Simulation summary

HSE06 predicts that BiIrLaO$_6$ (P312, No. 149) has a formation energy of -1.57 eV/atom.

MACE-MPA-0 (machine-learned potential) predicts that ordered Sn$_{0.5}$Si$_{0.5}$O$_2$ (P222$_1$, No. 17) has a formation energy of -2.20 eV/atom.

TM gives TaAl (P-6m2) a formation energy of -0.19 eV/atom. In the lab, TaAl (phase not stated) shows a formation enthalpy of -19.2 kcal/mol, or -0.416 eV/atom (298 K).

PBEsol predicts that AuRbS$_2$ (P4/mbm, No. 127) has a formation energy of -0.60 eV/atom.

r²SCAN gives AlCo$_7$ (Fm-3m, No. 225) a formation energy of -0.09 eV/atom.

r²SCAN predicts that AlWS$_4$ (P2$_1$/c, No. 14) has a formation energy of -0.70 eV/atom.

r²SCAN predicts that Z-phase CrTaN has a formation energy of -0.82 eV/atom.

OFR2 predicts that CaNiGe (P4/nmm) has a formation energy of -0.56 eV/atom.

HSE06 predicts that V$_2$CSi (Pmn2$_1$, No. 31) has a formation energy of -0.43 eV/atom.

MACE-MPA-0 (machine-learned potential) predicts that CsAsS$_2$ (R-3m, No. 166) has a formation energy of -0.45 eV/atom.

r²SCAN gives BaPdNiAl (R3m) a formation energy of -0.50 eV/atom.

RPA@r2SCAN predicts that Ta2Ni (I4/mmm) has a formation energy of -0.08 eV/atom.

PBEsol predicts that antiperovskite Ca3SnO (Pm-3m) has a formation energy of -1.71 eV/atom.

HSE06 predicts that Y6NbS12 (R-3) has a formation energy of -1.92 eV/atom.

HSE06 gives Hf$_3$CN$_2$ (Immm, No. 71) (remark: doubtful: it includes the strain energy of another functional's geometry) a formation energy of -1.60 eV/atom.

HSE06 predicts that YSc$_5$N$_6$ (P2/m, No. 10) has a formation energy of -2.02 eV/atom.

WC gives HgAg$_2$I$_4$ (P-42m, No. 111) a formation energy of -0.41 eV/atom.

r2SCAN-L predicts that MoSSe (Pnma, No. 62) (remark: doubtful: it includes the strain energy of another functional's geometry) has a formation energy of -0.44 eV/atom.

HSE06 gives MoNbSe$_2$Te$_2$ (P3m1, No. 156) (remark: doubtful: it includes the strain energy of another functional's geometry) a formation energy of -0.63 eV/atom.

LDA predicts that ordered Mg$_{0.8}$Zn$_{0.2}$O (Immm, No. 71) (remark: doubtful: it includes the strain energy of another functional's geometry) has a formation energy of -2.76 eV/atom.

optB88-vdW gives Cu$_3$AgO$_2$ (P2, No. 3) (remark: doubtful: it includes the strain energy of another functional's geometry) a formation energy of -0.49 eV/atom.

N12 predicts that AgKRbAs (P2$_1$/m, No. 11) has a formation energy of -0.24 eV/atom.

HSE06 predicts that InLiSeTe (R3m, No. 160) (remark: doubtful: it includes the strain energy of another functional's geometry) has a formation energy of -0.85 eV/atom.

r2SCAN+D3(BJ) predicts that Cs6B2SO5 (Pm) has a formation energy of -1.94 eV/atom.

WC gives NbRuRhAl (P4mm) (remark: doubtful: it includes the strain energy of another functional's geometry) a formation energy of -0.61 eV/atom.

vdW-DF2 predicts that Sr$_2$Ba$_2$P$_2$O (I4/mmm, No. 139) has a formation energy of -1.90 eV/atom.

SevenNet-0 (machine-learned potential) gives K2SiF2Cl4 (C2/m) a formation energy of -2.09 eV/atom.

TPSS gives VTiGe (P4/nmm, No. 129) (remark: doubtful: it includes the strain energy of another functional's geometry) a formation energy of -0.63 eV/atom.

rSCAN predicts that RuIr3 (Pmmm) (remark: doubtful: it includes the strain energy of another functional's geometry) has a formation energy of -0.03 eV/atom.

vdW-DF-cx predicts that ordered Sr$_{0.5}$Ca$_{0.5}$S (R-3m, No. 166) has a formation energy of -2.44 eV/atom.

HSE06 predicts that MgGaPd2 (Fm-3m) has a formation energy of -0.87 eV/atom.

LAK predicts that Pb$_3$Se$_4$ (Pbam, No. 55) (remark: doubtful: it includes the strain energy of another functional's geometry) has a formation energy of -0.38 eV/atom.